DFT results

We ran DFT-r2SCAN on Ba2LuPuO6 [C2/m] and found that its energy release (−ΔE) on reactive uptake of CO2 is 1.91 eV per molecule and its gravimetric CO2 uptake in the first step is 8.4 %.
When double perovskite Sr2NiOsO6 [I4/m, #87] is calculated with DFT-r2SCAN, the energy release (−ΔE) on reactive uptake of CO2 is 1.45 eV per molecule and the gravimetric CO2 uptake in the first step is 11.9 %.